With HSE06, we obtain for gold interstitial migration in monoclinic zirconium dioxide (space group P21/c) (path: the lowest for long-range travel within one plane, charge +3) (remark: a rival form or path lies close; not checked against measurements) a pressure derivative of the migration barrier, dE_m/dP of 17.6 Å3, a dE_m/dε for in-plane biaxial strain, (001) plane (ε > 0 in tension) of 140 meV/% and a change in migration barrier per unit tensile strain, uniaxial stress along [100] of -29 meV/%.
With r2SCAN, we obtain for an O atom (bonded to 2 In and 1 Ga; 3.62 Å from the defect) at interstitial H (charge -1; as a hydroxyl; nearest metals In at 2.4 Å, Ga at 2.5 Å, In at 2.5 Å, In at 2.7 Å and Ga at 3.0 Å) in amorphous In-Ga oxide (In:Ga = 1:1) (remark: such values missed their lab check; a learned potential made the glass; metals trap two of the electrons, and in HSE06 such forms are almost never as stable as charge +1; includes a lasting rearrangement of the glass) a ¹⁷O NMR quadrupolar coupling parameter C_Q of 4.75 MHz and an asymmetry parameter of the nuclear quadrupole interaction of 0.40.
Calculations on cyclo[CH(SiCl3)CHCHCHCH]/MoSi2(10-11) (hexagonal, Si termination) with optB88-vdW//rev-vdW-DF2 (remark: the same calculation in rev-vdW-DF2 missed its lab check on binding energies) yield a harmonic free energy of adsorption at 10 Pa and 200 °C of 0.03 eV, a harmonic free energy of adsorption at 10 Pa and 300 °C of 0.32 eV and a harmonic free energy of adsorption at 10 Pa and 400 °C of 0.62 eV.
With PBEsol on rescaled r2SCAN geometries, we obtain for a free-standing 2.95 nm thick (110) film of RuAl (space group Pm-3m) (14 atomic layers, with 7.9 O atoms/nm² adsorbed in an ordered layer on the top face) (remark: not checked against measurements) an E_ads per O atom (vs. ½ O2, negative = exothermic, ZPE excluded) of -3.21 eV.
With HSE06, we obtain for O_N in beta-silicon nitride (3-fold Si-coordinated N site, mean distance 1.74 Å, total magnetic moment 1 μB for q = -2 and 0 μB for q = -3, metastable configuration for q = -2) (remark: it has rearranged away from the named sites; one charge is never the lowest (negative U)) a mass-weighted lattice relaxation ΔQ between the -2 and -3 charge states of 1.41 amu^½ Å and a maximum atomic displacement between charge states -2 and -3 of 0.18 Å.
Calculations on the reaction BH3(g) → BH2* + H* (dissociative adsorption) at two neighbouring atoms of a step's edge (bare Si and bare Si) on stepped 4H-SiC(000-1) surface with bilayer steps, H-terminated except at the reaction site (A = 2.62 nm² per surface cell) with ωB97M-V//r2SCAN+rVV10 (remark: not checked against measurements; a structure isn't fully relaxed; its electronic state is in doubt) yield an energy of reaction, from isolated reactants to product of -2.87 eV.
With rev-vdW-DF2, we obtain for Mo(NH2)(OH) adsorbed on the Mo/N-terminated (001) surface of β-Mo2N (remark: this method missed its lab check; the program warned about an electronic state) a formation energy relative to Mo(s), NH3(g), H2O(g) and H2(g) of -1.56 eV.
With r2SCAN-D4//ωB97X-D3(BJ), we obtain for the gas-phase dissociative ionization e⁻ + SF3 → SF2⁺ + F + 2 e⁻ (remark: not checked against measurements) a thermochemical threshold at 0 K of 12.65 eV.
With HSE06, we obtain for the Al_La–F_O complex in hexagonal lanthana (lowest-energy configuration for each charge state) (remark: not checked against measurements) a transition level ε(+1/0) measured from the VBM of 4.71 eV, a linear pressure coefficient of ε(+1/0) − E_VBM of 10 meV/GPa and a rate of change with pressure of E_C − E_T for the (+1/0) level of -5 meV/GPa.
Calculations on gas-phase cleavage of the parent ion SO2Cl2⁺ into the fragment ion SOCl2⁺ and atomic O with ωB97M-V//ωB97X-D3(BJ) (remark: not checked against measurements) yield a fragmentation energy at 0 K of 2.86 eV.
Calculations on the etch step (*Si)2(*SiH)SiF + HF(g) + H2O(g) → (*Si)(*SiH)SiF2 + *SiH + H2O(g) (HF breaking the Si-Si back bond, with H2O as the proton's relay) on Si(100)-(2×1), with one H on each dimer atom (1.18 nm² cell) with HSE06-D3(BJ)//r2SCAN+rVV10 (remark: not checked against measurements) yield a total adsorption energy of both molecules before reaction, negative if bound of -0.81 eV, a ΔE_rxn (separated reactants → separated products) of -0.64 eV, a ΔE from separated reactants to adsorbed products, prior to desorption of -0.95 eV and a desorption energy (E_des) of the gas-phase product of 0.31 eV.
With HSE06, we obtain for HfO2, tetragonal, S.G. P42/nmc, 3.12% of cation sites occupied by Ce (0 GPa, Hf31CeO64 quasirandom supercell, single configuration) (remark: not checked against measurements) a short lattice constant of the pseudocubic cell of 5.069 Å, an intermediate-length cell edge in the pseudocubic setting of 5.069 Å and a longest pseudocubic lattice constant of 5.196 Å.
Calculations on a freestanding MoSi2N4 monolayer with one inner N atom replaced by Mo with r2SCAN+rVV10 (remark: such values missed their lab check) yield a transition level ε(−1/−2) measured from the VBM of 2.58 eV, a transition level ε(−1/−2) measured down from the CBM of -0.68 eV and a vacuum-aligned ε(-1/-2) of -2.89 eV.
With r2SCAN+rVV10, we obtain for H2O adsorbed on a full inhibitor layer of butanethiol (bound by BuSH + OH* → C4H9S* + H2O; 3.1 per nm²) on amorphous Ta2O5 with 4.7 OH per nm² (1.27 nm² cell) (remark: one patch of a glass that a learned potential made; the slab has a lower form) a minimum O(molecule)–Ta(surface) distance of 2.23 Å, a minimum H(molecule)–S(surface) distance of 2.14 Å, a maximum adsorption-induced O–H bond stretching in the molecule of 5 % and a Bader net charge of the adsorbate of -0.01 e.
With r2SCAN, we obtain for gallium(III) oxide (Ga2O3) (space group C2/m) (β-gallia type, b < c < a setting, β = 104°, biaxially strained with ε_xx = ε_yy ≥ 0 and σ_zz = 0, z normal to (001)) (remark: past the first instability in r2SCAN) an in-plane normal stress component parallel to [010] at the stress maximum (positive if tensile) of 33.8 GPa, an in-plane normal stress perpendicular to [010] at maximum stress (tension positive) of 21.5 GPa, a smallest gallium–oxygen separation at maximum stress between atoms that were neighbours at zero strain of 1.84 Å and a longest Ga-O distance at maximum stress among pairs that are neighbours in the undeformed lattice of 2.27 Å.
Calculations on F substituted for one Ta atom 3.7 Å beneath the N-terminated (10-11) surface of ε-TaN (off-site relaxation of F) with BEEF-vdW on rescaled rev-vdW-DF2 geometries (remark: the same calculation in rev-vdW-DF2 missed its lab check on pure metals; metastable, as a structure with a displaced host atom lies lower) yield a F-for-Ta substitutional energy with μ(F) = E(HF, gas) − ½E(H2, gas) and μ(Ta) = E(solid Ta) per atom of 3.40 eV.
With r2SCAN ΔSCF on r2SCAN+rVV10 geometries, we obtain for a C atom (in C4H12NSi; bonded to 3 H and Si; C-Si 1.84 Å) of the adsorbed product of the step SiMe2(NMe2)2 → SiMe2(NMe2)* + NMe2* on bare α-Al2O3(0001) (coverage 0.73 per nm²) (remark: not checked against measurements; the product may have lower forms) a C 1s photoemission peak shift on the binding-energy scale, taking C coordinated to 3 H and one Si in vapor-phase SiMe2(NMe2)2 as zero of -1.01 eV, an initial-state component of the C 1s chemical shift with respect to C with one Si and 3 H neighbours in bis(dimethylamino)dimethylsilane vapour of -0.07 eV and a relaxation part of the C 1s BE shift with respect to C bonded to 3 H and one Si in gas-phase BDMADMS of -0.94 eV.
Calculations on W_N defect in a freestanding h-BN monolayer with HSE06 (remark: the conduction band edge is a weakly bound state; such values missed their lab check) yield a transition level ε(+1/0) measured down from the CBM of 4.88 eV and a transition level ε(0/−1) measured down from the CBM of 1.63 eV.
Calculations on F segregant at the N-terminated Cu(111)/TiN(111) coincidence interface (area per solute 0.66 nm², supercell with 4:3 surface cells, rotation angle 30°, in-plane strains in TiN of -2.4% and -2.4%) with PBEsol (remark: the same calculation in r2SCAN missed its lab check; an idealized interface, with no sites tried inside the TiN) yield a Rice-Wang ΔW_sep per solute, solute retained on the cleaved Cu surface (< 0 embrittling) of -1.76 eV.
Calculations on a large monolayer-high island on the (100) surface of rhodium metal (Rh) (space group Fm-3m) (no reconstruction, equilibrium shape at 0 K from the energies of steps running along [010] and [011]) with LDA on rescaled PBEsol geometries (remark: the same calculation in r2SCAN+rVV10 missed its lab check) yield a ratio of maximum to minimum island width of 1.41, a L_step/L_total for island edges along [010] of 0.0 % and a L_step/L_total for island edges along [011] of 100 %.
With rev-vdW-DF2//r2SCAN+rVV10, we obtain for the reaction Ru(EtCp)2 → C14H17Ru* + H* (by C-H scission; Ru(EtCp)2 = bis(ethylcyclopentadienyl)ruthenium) on Ru(0001), with a full layer of H in fcc hollows (1.01 nm² cell) (remark: not checked against measurements) an energy of the adsorbed products relative to the separated reactants of 0.82 eV.
Calculations on SiH2(NMe2)2 adsorbed on α-cristobalite SiO2(101) with 4.9 single silanols per nm² (adsorbed without dissociation, 0.61/nm²) with rev-vdW-DF2//r2SCAN+rVV10 (remark: the same calculation in r2SCAN+rVV10 missed its lab check) yield an adsorption energy (negative if bound) of -0.88 eV.
Calculations on the aqueous conversion of [Fe(C6H4O2)(H2O)4]⁺ (octahedral, sextet, ligand bound by 2 phenolic O) to [Fe(C6H4O2)(H2O)3]⁺ (trigonal bipyramidal, sextet, ligand bound by 2 phenolic O) (balanced by liquid water; ligand, in any protonation state: catecholate) with ωB97M-V/SMD//B3LYP-D4 with no outer waters (remark: not checked against measurements; a ligand is largely a radical, so the oxidation state is only formal) yield a ΔG°(25 °C) of 10.7 kJ mol⁻¹.
Calculations on the etch step HCl(g) → Cl (on 1 Ga) + H (on 1 As) (HCl splitting its H-Cl bond, starting over Ga and As) on clean GaAs(110) (simulation cell of 1.35 nm²) with HSE06-D3(BJ)//r2SCAN+rVV10 (remark: not checked against measurements) yield an E_ads of the reactant (negative if bound) of -0.36 eV and a ΔE_rxn from isolated reactants to product of -1.34 eV.